wurtzite CdS [P63mc], +1% uniaxial strain along [0001]
functional: DFT-PBEsol
energy relative to the unstrained structure: 0.509 meV per atom
applied uniaxial stress (σ > 0 for tension): 0.667 GPa

Ca2AgIn [P4/mmm]
functional: optB88-vdW
calculated band gap: 0.00 eV

Hf6Te3Se [Amm2]
functional: r²SCAN+D3(BJ)
crystal density: 10.63 g/cm3
avg. NN distance rNN: 2.859 Å
a-axis lattice constant: 5.148 Å
lattice constant b: 5.147 Å
cell parameter along the c axis: 18.08 Å
Te–neighbour distance averaged over the 5 closest atoms: 2.928 Å

CuAgSn [P4/nmm], on the lattice of CuInSn
functional: DFT-PBEsol
ρ × λ parallel to the c axis: 12.13 10⁻¹⁶ Ω m²

Mn4Co4BiSb3 [P-43m]
functional: PET-OMat-S (machine-learned potential)
VRH shear modulus G: 42.75 GPa
Hill-averaged Young's modulus: 113.9 GPa
second-order elastic constant C11: 176.3 GPa
second-order elastic constant C12: 81.77 GPa
second-order elastic constant C44: 39.97 GPa
VRH Poisson's ratio: 0.332

Y2SiS [R-3m]
functional: DFT-r2SCAN
softest optical mode frequency at q = 0 (negative if unstable): 130.9 1/cm

Mn2CoIn [F-43m], -1.5% biaxial strain in the (111) plane, other dimensions held
functional: r²SCAN+rVV10
remark: not the ground state
calculated band gap: 0.00 eV

KPd2P2 [I4/mmm]
functional: DFT-HSE06
mean density of states in a window of roughly ±0.2 eV centred on EF: 0.324 states/eV per atom

Ba2NiLi [R3m]
functional: TPSS
mean density of states in a window of roughly ±0.2 eV centred on EF: 1.019 states/eV per atom
Fermi velocity averaged over the Fermi surface: 2.498 10⁵ m/s

InAl4N2P3 [R3m]
functional: SevenNet-l3i5 (machine-learned potential)
VRH shear modulus G: 26.85 GPa
Hill-averaged Young's modulus: 73.11 GPa
second-order elastic constant C11: 123.9 GPa
second-order elastic constant C12: 86.81 GPa
second-order elastic constant C13: 49.88 GPa
second-order elastic constant C33: 170.3 GPa

In2AlGa3P6 [P1]
functional: r²SCAN+D3(BJ)-ATM
remark: doubtful
electron effective mass m*: 0.14 m₀

Mg3ZnO4 [C2/m], -1.5% biaxial strain in the (100) plane
functional: DFT-HSE06
calculated band gap: 5.30 eV

CoNiCu [P4mm]
functional: PBEsol+DMFT
largest screened d-shell local moment in the paramagnetic phase: 1.211 Bohr magnetons
maximum instantaneous local moment of a d shell: 1.711 Bohr magnetons
quasiparticle mass enhancement factor m*/mb: 2.983

Ti2Sn3C5 [P3m1]
functional: DFT-r2SCAN
softest optical mode frequency at q = 0 (negative if unstable): 72.72 1/cm
lattice thermal conductivity at 300 K, averaged over x, y and z: 59.04 W/(m·K)
lattice contribution to the thermal conductivity normal to the c axis at 300 K: 74.99 W/(m·K)
average κL at 300 K (isotopically pure): 73.54 W/(m·K)

Pd2Cu3In [P-62m]
functional: DFT-HSE06
calculated band gap: 0.00 eV

Rb2YScSe3S [Pm]
functional: DFT-HSE06
calculated band gap: 2.60 eV

In2BAl2N5 [R3m]
functional: DFT-PBEsol
remark: doubtful
relative permittivity εr (electronic contribution, averaged over directions): 6.413
polarization-averaged long-wavelength refractive index: 2.533

gallium arsenate [I-4]
functional: PET-OMAD-S (machine-learned potential)
remark: without LO-TO splitting
top zone-centre optical mode: 866 1/cm

Sr2AlAsO6 [Fm-3m], -1% uniaxial strain along [111]
functional: DFT-PBEsol
energy relative to the unstrained structure: 1.381 meV per atom
applied uniaxial stress (σ > 0 for tension): -3.770 GPa

chalcopyrite ZnSiSb2
functional: DFT-r2SCAN
remark: doubtful
static dielectric constant: 15.1

Rb2AuCuSe2 [C2/m]
functional: DFT-PBEsol
calculated minimum direct band gap: 1.356 eV

Be6S5O [P31m], +0.8% biaxial strain in the (0001) plane
functional: DFT-r2SCAN
remark: without LO-TO splitting
top zone-centre optical mode: 665 1/cm

W2Mo2Si5Ge3 [I4mm]
functional: PET-OMat-S (machine-learned potential)
VRH shear modulus G: 143.6 GPa
Hill-averaged Young's modulus: 343.5 GPa
maximum zone-centre phonon frequency ω_max of the modelled cell: 389.2 1/cm
enthalpy of mixing ΔH_mix from the P4/mmm end members WMoGe4 and WMoSi4: 28.67 meV per atom
VRH Poisson's ratio: 0.196
longitudinal wave velocity of the polycrystalline aggregate: 6.530 km s⁻¹

ScAl3N4 [R3m]
functional: DFT-HSE06
calculated minimum direct band gap: 4.482 eV